Calculated properties

When Heusler Cu2ZnAl is calculated with PBEsol, the average DOS within approximately ±0.2 eV of the Fermi level is 0.175 states/eV per atom, the average v_F is 13.95 10⁵ m/s, the direction-averaged ω_p is 8.432 eV and the product of resistivity and electron mean free path, averaged over directions is 9.524 10⁻¹⁶ Ω m². We ran r2SCAN on ordered Sc0.25Al0.75N [Amm2] (at 2 GPa) and found that its longest center-to-vertex distance in the N coordination polyhedron is 2.055 angstrom and its volume change is -1.034 %. We ran PBEsol on ordered PbSe0.8Te0.2 [R-3m] (+2% biaxial strain in the (0001) plane) (remark: doubtful: the gap is so narrow that the bands may be crossed or inverted) and found that its calculated energy band gap is 0.10 eV. When BeCd3S2Se2 [R3m] is calculated with PBEsol, the average DOS within approximately ±0.2 eV of the Fermi level is 0.123 states/eV per atom. We ran HISS on CaAgCuSi2 [I-4m2] (at 3 GPa) and found that its atomic volume is 17.2 Å^3/atom. When AlNb2B6 [P6/mmm] is calculated with LDA, the atomic volume is 8.6 Å^3/atom. When FePb2 [I4/mcm] is calculated with r2SCAN, the average DOS within approximately ±0.2 eV of the Fermi level is 0.554 states/eV per atom, the spin polarization near E_F is -35.98 %, the polycrystalline shear modulus in the Voigt-Reuss-Hill approximation is 26.09 GPa, the VRH-averaged elastic modulus E is 68.27 GPa, the c11 is 96.46 GPa and the c12 is 36.77 GPa. We ran r2SCAN on Ba2CaNbSe6 [C2/m] and found that its formation enthalpy is -1.60 eV atom⁻¹. We ran DD-PBE0 on NaSrSb [F-43m] and found that its calculated lowest direct bandgap is 2.325 eV. We ran PET-OMAD-S+D3(BJ) (machine-learned potential) on InGeSbS [P3m1] and found that its c44 is 21.51 GPa and its Hill-averaged Poisson ratio is 0.269. When SrLuCo4Ge4 [Cmmm] is calculated with AM05, the calculated energy band gap is 0.00 eV. We ran LDA on CaGa3Al [I4mm] (at 8 GPa) and found that its average DOS within approximately ±0.2 eV of the Fermi level is 0.177 states/eV per atom. When Sr3Lu4O9 [R3] is calculated with HSE06, the formation enthalpy is -3.31 eV atom⁻¹. We ran r2SCAN+SOC on Mg6Ag2Pd [P-3m1] and found that its average DOS within approximately ±0.2 eV of the Fermi level is 0.289 states/eV per atom. We ran PBEsol on Ga4Bi3As [R3m] and found that its calculated energy band gap is 0.00 eV. We ran rev-vdW-DF2 on La2CuSi [Pmm2] and found that its calculated energy band gap is 0.00 eV.